Calculated properties

| crystal | symmetry | case | functional | remark | result |
|---|---|---|---|---|---|
| Hf3Pt2CoAl3 | P-62m | - | r²SCAN | - | density of states within about 0.2 eV of the Fermi energy 0.498 states/eV per atom |
| Pt5LiAg2 | I4/mmm | +3% biaxial strain parallel to (001), zero out-of-plane strain | r²SCAN | - | density of states within about 0.2 eV of the Fermi energy 0.624 states/eV per atom; mean in-plane normal stress in the tension-positive convention 10.47 GPa |
| MgMn2C | R3m | - | WC | - | density of states within about 0.2 eV of the Fermi energy 0.528 states/eV per atom; mean carrier speed at the Fermi energy 2.144 10⁵ m/s; spin polarization near EF -14.39 %; maximum spin magnetic moment on a single atom 2.186 μ_B |
| Co2Ag2Cu3 | R3m | under 6 GPa | r²SCAN | - | density of states within about 0.2 eV of the Fermi energy 0.441 states/eV per atom; spin polarization near EF -39.04 %; maximum spin magnetic moment on a single atom 1.958 μ_B |
| Zr3Se5Te | R3 | biaxial ε∥ = -3%, (0001) plane | SCAN | - | density of states within about 0.2 eV of the Fermi energy 0.061 states/eV per atom |
| BaLa2O2 | I4/mmm | +3% biaxial strain parallel to (110), zero out-of-plane strain | AM05 | doubtful: it relaxed to a cell whose proportions differ from the given one's by over 8% | density of states within about 0.2 eV of the Fermi energy 1.062 states/eV per atom; strain-induced change in total energy 9.903 meV atom⁻¹; mean in-plane normal stress in the tension-positive convention 1.833 GPa |
| HfMoCN | P3m1 | lattice parameters set to NbMoCN values | r²SCAN-L | - | density of states within about 0.2 eV of the Fermi energy 0.342 states/eV per atom |
| Ti6Y2N | P-3m1 | under 1.5 GPa | LDA | - | density of states within about 0.2 eV of the Fermi energy 1.198 states/eV per atom |
| AgPbSBr | P4/nmm | - | mBEEF | - | density of states within about 0.2 eV of the Fermi energy 0.137 states/eV per atom |
| ordered Hf0.5Ti0.5Te2 | C2/m | - | rev-vdW-DF2 | - | density of states within about 0.2 eV of the Fermi energy 0.396 states/eV per atom |
| La2CuIrAs2O2 | P-4m2 | - | HSE | - | density of states within about 0.2 eV of the Fermi energy 0.278 states/eV per atom |
| TaV2Cr4Mo | Pmmm | - | HSE | - | density of states within about 0.2 eV of the Fermi energy 0.535 states/eV per atom; VRH shear modulus G 54.55 GPa; modulus of elasticity (Hill average) 152.5 GPa; Poisson's ratio (Voigt–Reuss–Hill average) 0.398; polycrystalline longitudinal sound velocity 5.838 km/s; polycrystalline transverse sound velocity 2.407 km/s |
| Mg4CuGa | I422 | under 8 GPa | GGA-PBEsol | - | density of states within about 0.2 eV of the Fermi energy 0.360 states/eV per atom |
| MgHg2Se3 | P-3m1 | - | M06-SX | - | density of states within about 0.2 eV of the Fermi energy 0.208 states/eV per atom |
| LaPt2Sn2 | P4/nmm | - | MS-B86bl | - | density of states within about 0.2 eV of the Fermi energy 0.527 states/eV per atom |
| NbSnS2Se2 | P-3m1 | - | r²SCAN | - | density of states within about 0.2 eV of the Fermi energy 0.358 states/eV per atom |
| Sn2GePb | P-6m2 | biaxial ε∥ = +0.8%, (10-10) plane | GGA-PBEsol | - | density of states within about 0.2 eV of the Fermi energy 0.197 states/eV per atom; strain-induced change in total energy 0.818 meV atom⁻¹; mean in-plane normal stress in the tension-positive convention 0.588 GPa |
| TaNi6Sb | P4/mmm | - | optB86b-vdW | - | density of states within about 0.2 eV of the Fermi energy 0.745 states/eV per atom |
| NbFeGa5 | P4/mmm | - | r²SCAN | - | density of states within about 0.2 eV of the Fermi energy 0.458 states/eV per atom |
| Ti4CoAl3 | Cm | +1% biaxial strain in the (001) plane | HSE | - | density of states within about 0.2 eV of the Fermi energy 0.524 states/eV per atom; strain-induced change in total energy 1.822 meV atom⁻¹; mean in-plane normal stress in the tension-positive convention 1.942 GPa |
| Ta4Pd3Au | Pm | biaxial ε∥ = +1%, (100) plane | r²SCAN | - | density of states within about 0.2 eV of the Fermi energy 0.606 states/eV per atom |
| KTi2F7 | Cmmm | - | GGA-PBEsol | - | density of states within about 0.2 eV of the Fermi energy 0.402 states/eV per atom; spin polarization near EF 99.99 %; VRH shear modulus G 41.42 GPa; modulus of elasticity (Hill average) 107.9 GPa; maximum spin magnetic moment on a single atom 0.774 μ_B; Poisson's ratio (Voigt–Reuss–Hill average) 0.302 |
| BiNiO3 | R-3c | - | LDA+SOC | - | density of states within about 0.2 eV of the Fermi energy 0.445 states/eV per atom |
| Zr2CoNi3Ge3 | Amm2 | biaxial ε∥ = -1%, (001) plane | HSE | - | density of states within about 0.2 eV of the Fermi energy 0.412 states/eV per atom; strain-induced change in total energy 3.248 meV atom⁻¹; mean in-plane normal stress in the tension-positive convention -3.791 GPa |
| SrCaPd2Ga4Si2 | C2 | - | HSE | - | density of states within about 0.2 eV of the Fermi energy 0.225 states/eV per atom |
| AlNiO3 | R3c | - | r²SCAN | - | density of states within about 0.2 eV of the Fermi energy 0.186 states/eV per atom; VRH shear modulus G 114.6 GPa; modulus of elasticity (Hill average) 297.2 GPa; c11 406.6 GPa; c12 180.5 GPa; c13 152.4 GPa |
| WIr5Pd2 | Fmmm | on the lattice of WPt5Pd2 | LDA | - | density of states within about 0.2 eV of the Fermi energy 0.940 states/eV per atom |
| Ti2SiBiTe2 | P-4m2 | - | optB88-vdW | - | density of states within about 0.2 eV of the Fermi energy 0.546 states/eV per atom |
| MnAu3Ga | P21/m | - | r²SCAN | - | density of states within about 0.2 eV of the Fermi energy 0.283 states/eV per atom; spin polarization near EF -8.39 %; maximum spin magnetic moment on a single atom 4.289 μ_B |
| Rh2CoGe | I4/mmm | - | LDA | - | density of states within about 0.2 eV of the Fermi energy 1.037 states/eV per atom; mean carrier speed at the Fermi energy 2.594 10⁵ m/s; spin polarization near EF -24.85 %; VRH shear modulus G 91.95 GPa; modulus of elasticity (Hill average) 245.9 GPa; c11 327.8 GPa |
| SbRuO3 | Pm-3m | - | WC | doubtful | density of states within about 0.2 eV of the Fermi energy 0.763 states/eV per atom; spin polarization near EF -36.49 %; maximum spin magnetic moment on a single atom 0.758 μ_B |
| V3In | P4/mmm | lattice parameters set to Nb3In values | HISS | - | density of states within about 0.2 eV of the Fermi energy 0.878 states/eV per atom; mean carrier speed at the Fermi energy 3.829 10⁵ m/s |